Computed values

A neutral vacancy on the tantalum sublattice in tetragonal NbP₂Si₂Ta (space group #99) (24-atom cell, from the pure elements) was studied in GGA-PBEsol, where its defect formation energy equals 4.36 eV.

the tetragonal MnScSi(001) surface (space group #129) (13.3 Å film) was studied in HSE, where its density of states within about 0.2 eV of the Fermi level equals 0.260 states/eV per atom, its spin polarisation near the Fermi level equals -26.03 % and its largest spin moment on one atom equals 2.666 μB.

Within HSE, MoW2Mn6Si3 (space group C2/m) is found to have a longitudinal speed of sound in a polycrystal of 7.214 km/s, a transverse speed of sound in a polycrystal of 4.196 km/s and an elastic Debye temperature of 609.1 K.

Within vdW-DF3-opt1, CrSi (space group P4/nmm) is found to have a density of states within about 0.4 eV of the Fermi level of 0.457 states/eV per atom.